First-principles data

1. Ir$_2$Ti$_3$Ge$_3$(10-10) surface (space group P-62m), 18.3 Å film: r²SCAN+SOC surface energy 2.11 J m⁻²
2. BiSnAg(100) surface (space group I4mm), 8.4 Å film: HISS work function φ 4.25 eV
3. TaZrHfTiSe$_8$ (space group Cm): MS-B86bl (remark: doubtful: it includes the strain energy of another functional's geometry) formation energy -1.09 eV/atom
4. Zn$_5$TiHf$_4$ (space group P4/mmm): DFT-HSE06 formation energy -0.18 eV/atom
5. Ag$_6$TeO$_6$ (space group R-3): DFT-PBEsol a 10.27 Å, unit-cell parameter c 6.011 Å, density 7.896 g/cc, average nearest-neighbor distance 2.047 Å, minimum interatomic distance 1.969 Å
6. Cr$_3$Ca$_2$O$_8$(110) surface (space group C2/m), 15.3 Å film: DFT-PBEsol mean density of states in a window of roughly ±0.2 eV centred on E$_F$ 0.437 states/eV per atom, spin polarization ratio near the Fermi energy 100 %, highest spin magnetic moment among all atomic sites 1.993 μ_B
7. MnSbS$_2$Cl (space group Pnma): DFT-PBEsol (remark: not the ground state) highest spin magnetic moment among all atomic sites 4.309 μ_B
8. WSrBa$_2$O$_6$(010) surface (space group C2/m), 12.0 Å film: DFT-PBEsol IP 4.99 eV
9. W2Rh3Zn (space group P4/mmm), neutral Zn-on-Rh antisite (next to 4 Rh, 4 W and 4 Zn), 24-atom cell: DFT-HSE06 mean density of states in a window of roughly ±0.4 eV centred on E$_F$ 0.373 states/eV per atom
10. Sr$_4$O$_3$F$_2$(010) surface (space group C2/m), 5.4 Å film: DFT-HSE06 E$_{vac}$ − E$_{CBM}$ 1.43 eV
11. In$_2$Ba$_3$Ge$_2$(010) surface (space group Immm), 10.1 Å film: PET-MAD-S 1.6 (machine-learned potential) surface energy 0.69 J m⁻²
12. AlCr, thin film exposing the (110) face, about 11 Å thick, with Ga for the outermost Al: DFT-PBEsol (remark: doubtful) magnetic moment per atom 0.23 μB per atom
13. TaTi4C5 (space group I4/m), neutral Ti vacancy, 30-atom cell, from the pure elements: PET-OMAD-S (machine-learned potential) formation energy E$_f$ 8.03 eV
14. Cu$_3$YMg$_3$, thin film exposing the (0001) face, about 9 Å thick (on the ordered crystal's own axes), with Li for the outermost Mg: DFT-PBEsol mean density of states in a window of roughly ±0.2 eV centred on E$_F$ 0.574 states/eV per atom
15. ZnCd$_3$S$_3$Te(010) surface (space group Cm), 4.1 Å film: r²SCAN+SOC (remark: doubtful: it includes the strain energy of another functional's geometry) surface energy 0.26 J m⁻²
16. InAsO$_4$ (space group Cmcm), neutral vacant indium site ($\mathrm{Vac_{In}}$), 36-atom cell: DFT-PBEsol total magnetization of the cell 1.01 μ_B, highest spin magnetic moment among all atomic sites 0.510 μ_B